Calculated properties

binary-encounter-Bethe (BEB) theory on G0W0 levels//ωB97X-D3(BJ) predicts that gaseous GePhCl3 (name: trichloro(phenyl)germane) (remark: not checked against measurements) has an electron energy at the peak of the ionization cross section of 70 eV. r2SCAN+rVV10 gives the etch step *Al + *OH + HF(g) + H2O(g) → *Al-F + H2O(g) + H2O(g) (HF turning OH into H2O, with H2O as the proton's relay) on OH/H-terminated AlN(10-10) (one OH per surface Al, one H per surface N) (0.93 nm² supercell) (remark: the surface is metastable, as it has a lower form; charges from the smooth valence density) a Bader charge of the reacting F atom at the transition state of -0.82 e. HISS predicts that Ni in an interstitial position neighboring a substitutional Al dopant in c-silicon (net spin moment: 1 μB for charge 0, 0 μB for charge -1) (remark: such values missed their lab check) has a relaxation energy (charge 0, from the geometry of charge -1) of 0.13 eV, a Huang Rhys factor (charge 0, from the geometry of charge -1) of 8.3, an effective phonon energy (charge 0, along the 0/-1 configuration coordinate) of 16 meV, a relaxation energy (charge -1, from the geometry of charge 0) of 0.13 eV, a Huang Rhys factor (charge -1, from the geometry of charge 0) of 8.0 and an effective phonon energy (charge -1, along the 0/-1 configuration coordinate) of 16 meV. rev-vdW-DF2 predicts that the elementary step CH<sub>2</sub>CHCH* + * → CHCHCH* + H* on Ni<sub>2</sub>Al<sub>3</sub>(10-11) with Al termination (remark: this method missed its lab check) has an activation barrier from the adsorbed reactant of 1.10 eV. B3LYP-D4/C-PCM predicts that the first intermediate in the aqueous cleavage of the W-N bond of WO2(OH)-NHWO2OH (a cluster model of the oxidised surface of a nitride of W) by HO2⁻ (keeping its O-O bond) (3 further explicit waters, etchant at 1 mol/L, a path on which the metal first binds the new group; at this point: with the bond whole and a new group other than water on the metal) has a W-N distance (bond to the leaving group) of 2.066 Å. r2SCAN gives a Zn atom (bonded to 5 O; 3.26 Å from the defect) at an O vacancy (charge 0; the missing O was bonded to 2 In and 1 Zn; nearest metals Zn at 1.3 Å, In at 2.1 Å, In at 2.2 Å, Ga at 2.9 Å and Ga at 3.0 Å) in amorphous mixed oxide of indium, gallium and zinc in the atomic proportions 2:1:3 (remark: not checked against measurements; a learned potential made the glass; with the core hole its sign may differ) an initial-state Zn 1s binding-energy shift (relative to its element's mean in the defect-free film) of -0.02 eV and an initial-state Zn 1s binding-energy shift (relative to the same atom without the defect) of -0.04 eV. rev-vdW-DF2 gives the reaction SiHCl3* → SiHCl2* + Cl* on Co/Si-terminated CoSi(100) precovered with 8.5 Cl per nm² (1.17 nm² cell) (remark: this method missed its lab check on clean surfaces' barriers; the saddle has no imaginary mode on a rigid slab; the layer rearranges into a higher form than its reference, and a lower one may exist; any barrier to entering the layer is left out) an energy of the transition state relative to the gas-phase reactant of 2.27 eV. r2SCAN gives interstitial H in non-crystalline In-Ge oxide of metal ratio In:Ge = 5:1 (remark: a learned potential made the glass; probably too shallow; leaves out levels buried in the valence band) a standard deviation over sites of the filled Kohn-Sham level of H (charge -1) of 0.16 eV. r2SCAN predicts that the O self-interstitial in cubic yttrium(III) oxide (net spin moment: 1 μB for charge +1, 0 μB for charge 0) (remark: such energies were too low in their lab check) has a vertical emission energy if radiative (electron capture at charge +1) of 3.31 eV. DD-r2SCAN gives a vacancy on the Ti sublattice in antiferrodistortive strontium titanium oxide (net magnetization 0 μB (q = 0), 1 μB (q = -1), metastable geometry for q = 0) (remark: a lower electronic state was found; one charge is never the lowest (negative U); one charge would lose its carrier to a band; depends on the cell's size; may include a distortion of the host itself; such values missed their lab check) an emission width at 0 K (electron capture at charge 0) of 0.49 eV. r2SCAN gives an O atom (bonded to 3 In; 2.65 Å from the defect) at an O vacancy with one H 3.8 Å away (charge -1; as H on metal; the missing O was bonded to 3 In; the metals nearest to the vacant site are In at 1.8 Å, In at 1.9 Å, In at 2.2 Å, In at 3.5 Å and In at 3.5 Å) in In<sub>2</sub>O<sub>3</sub> (amorphous) (remark: such values missed their lab check; a learned potential made the glass; it may ionize in a larger cell; metals trap two of the electrons, and in HSE06 such forms are almost never as stable as charge +1) a quadrupole coupling C_Q of ¹⁷O of 3.80 MHz and a field-gradient asymmetry η of 0.30. rev-vdW-DF2 predicts that SiH2I adsorbed on Si-terminated MnP-type RhSi(011) (axes b < a < c) precovered with 4.4 CH2CHCH2 per nm² (1.58 nm² surface supercell) (remark: this method missed its lab check on clean surfaces; the layer rearranges into a higher form than its reference, and a lower one may exist) has a formation energy (against SiH4(g), HI(g) and H2(g)) of -1.26 eV and a change in adsorption energy from the clean surface (positive if weaker) of 1.05 eV. r2SCAN with half a core hole predicts that an O atom (neighbours Ga at 1.94 Å (which has 4 O), Zn at 1.96 Å (4 O), Zn at 1.97 Å (4 O), Zn at 2.01 Å (3 O); 2.57 Å from the defect) at an O vacancy (charge +2; the missing O was bonded to 4 Zn; nearest metals Zn at 2.4 Å, Zn at 2.8 Å, Zn at 3.0 Å, Zn at 3.1 Å and Ga at 3.6 Å) in amorphous mixed oxide of indium, gallium and zinc in the atomic proportions 1:3:6 (remark: such values missed their lab check; a learned potential made the glass; includes a lasting rearrangement of the glass) has a shift of the onset of the O K-edge absorption (relative to the same atom without the defect) of 0.00 eV and a shift of the centroid of the O K-edge absorption (relative to the same atom without the defect) of -0.26 eV. RPBE//r2SCAN+rVV10 predicts that initially bare GaN(10-10), after replacing 4.1 N per nm² by 3 Br each (0.99 nm² cell) (remark: a rebuilt layer, which a real surface needn't reach) has a shift of the vacuum level from the unmodified surface (against the potential deep in the slab) of 1.18 eV. LAK ΔSCF on r2SCAN geometries predicts that an O atom (neighbours Zn at 1.96 Å (which has 4 O), Zn at 1.97 Å (4 O), Zn at 2.02 Å (4 O), Zn at 2.07 Å (4 O)) in amorphous GaZnO_x (Ga/Zn = 1/5) (melt-quench model no. 4, without defects) (remark: not checked against measurements; a learned potential made the glass) has a core-level O 1s binding-energy shift (relative to its element's mean in the defect-free film) of -0.05 eV. r2SCAN+rVV10 gives one N2 molecule in amorphous Al3O3N (at one cell's lowest site, centred 2.11 Å from the nearest atom of the undisturbed glass, closest contact N to Al 2.33 Å, at rest) (remark: a learned potential made the glass; for the intact gas, which may also react with the glass) a Bader charge of the molecule of -0.24 e, a bond length in the molecule of 1.119 Å, a largest displacement of an atom of the glass of 0.40 Å and a strain energy of the glass of 0.68 eV. r2SCAN+rVV10 gives Sb_4 cluster adsorbed on Rh(111) (without surface reaction) (remark: this method missed its lab check; the program warned about an electronic state; the slab's magnetism may be an artefact) an energy of the heaped or upright form less the flat-lying form of 3.16 eV. rev-vdW-DF2 predicts that subsurface interstitial O under the N-terminated ε-TaN(10-11) surface (the most weakly bound atom of an adsorbed layer of 9.5 O atoms/nm² (8 per cell), with the others left on the surface, most stable site 2.15 to 4.3 Å deep) (remark: the layer reconstructs the surface, and other reconstructions may be lower; a whole plane shifted sideways, so it may depend on the slab's size; metastable, as a structure with a displaced host atom lies lower) has a height of O above the clean surface's top atoms of -3.81 Å, a distance from O to the nearest Ta of 2.02 Å, a distance from O to the nearest N of 2.38 Å, a distance from O to the nearest other O of the layer of 4.47 Å and a Bader charge of O of -1.19 e. binary-encounter-Bethe (BEB) theory on Hartree-Fock orbitals with an ωB97M-V threshold gives gaseous GeMeCl3 (name: trichloro(methyl)germane) (remark: this method missed its lab check) a peak total electron-impact ionization cross section of 14.5 Å². r2SCAN-D4/SMD//B3LYP-D4 predicts that aqueous H<sub>2</sub>O<sub>2</sub>/F⁻ oxidation of the Ge-Si bond in a Ge(SiH<sub>3</sub>)<sub>2</sub>(OH)-SiH<sub>3</sub> cluster representing SiGe (3 extra waters included explicitly, relative to the preassociated etchant at 1 M, multistep oxidation path) (remark: this method missed its lab check; no saddle was found, so a constrained structure stands in for it) has a Gibbs energy of the second transition state relative to the separated reactants (Ge-Si breaks, 25 °C) of 37.2 kJ/mol and a Gibbs energy of the third transition state relative to the separated reactants (Si-O forms and H transfer, 25 °C) of 37.0 kJ/mol. r2SCAN predicts that F incorporated on the O sublattice in corundum (aluminium oxide) (net spin moment: 0 μB for charge +1, 1 μB for charge 0) (remark: one charge is never the lowest (negative U); one charge would lose its carrier to a band; this method missed its lab check) has a transition level above valence band (+1/0) of 7.26 eV and a transition level below conduction band (+1/0) of -0.10 eV. RPBE ΔSCF on r2SCAN+rVV10 geometries predicts that a surface Ir atom (bonded to 9 Ir, and to Br of the adsorbate; 1.2 Å below the adsorbate-free surface's top heavy atom; one of 5 alike) beside reacted TiBr4 (split into Br3Ti (on Ir and O) and Br (on Ir)) on O-covered Ir(111) (0.25 ML, fcc sites, 2×2) (coverage 0.98 × 10¹⁴ cm⁻²) (remark: its lab check passed, but had no case like this; other products may be lower) has a core-level Ir 4f7/2 binding energy (from the Fermi level, calibrated to one measured line) of 60.49 eV and a core-level Ir 4f7/2 binding-energy shift (relative to the substrate's own line) of -0.32 eV. TASK on r2SCAN geometries gives bulk BAs (F-43m) in which Sn substitutes for 6.25% of the B (N_Sn = 2.3×10²¹ cm⁻³) (neutral dopants in a periodic supercell, undoped r2SCAN lattice parameters, without SOC) (remark: not checked against measurements) a Fermi level above the conduction band edge (undoped host with as many electrons in jellium) of 0.468 eV. HSE06 predicts that an N vacancy with added F near the Si<sub>3</sub>N<sub>4</sub>/Si(001) interface (0.3 Å into the a-Si<sub>3</sub>N<sub>4</sub> from interface 1) (remark: one site in one model; the defect moves or rebonds away from this site; its depth differs with its charge) has a net spin moment (charge state 0) of 0.00 μB, a length of the F atom's shortest bond, to Si (charge state 0) of 1.674 Å and an intrinsic atomic orbital (IAO) charge of the F atom (charge state 0) of -0.57 e.